{"formula": "wurtzite-derived Mg2N3Sb (110) surface", "case": "10.2 Å thick film", "xc": "HSE06 hybrid DFT", "ionization potential (IP) [eV]": 6.15}
{"formula": "Cs2CaClI3", "sg": "Immm", "case": "(010) surface, 9.1 Å film", "xc": "HSE06 hybrid DFT", "ionization potential (IP) [eV]": 5.97}
{"formula": "CdHgMg2Te4 (11-20) surface", "sg": "No. 156", "case": "9.2 Å thick film", "xc": "SOGGA", "ionization potential (IP) [eV]": 5.40}
{"formula": "As2Ca2Cd (110) surface", "sg": "No. 36", "case": "12.4 Å thick film", "xc": "GGA-PBEsol", "ionization potential (IP) [eV]": 3.25}
{"formula": "InGa2As2Sb", "sg": "I-4m2", "case": "(100) surface, 6.3 Å film", "xc": "DFT-LDA", "ionization potential (IP) [eV]": 4.78}
{"formula": "GaHgITe", "case": "Zn-for-Ga substitution in a sheet, on 1 of 9 sublattice sites", "xc": "r2SCAN+rVV10", "remark": "doubtful", "ionization potential (IP) [eV]": 5.45}
{"formula": "Al2As3Ga (100) surface", "sg": "No. 31", "case": "12.1 Å thick film", "xc": "r2SCAN meta-GGA", "ionization potential (IP) [eV]": 5.47}
{"formula": "InNa5O4 (010) surface", "sg": "No. 59", "case": "11.4 Å thick film", "xc": "HSE06 hybrid DFT", "ionization potential (IP) [eV]": 4.43}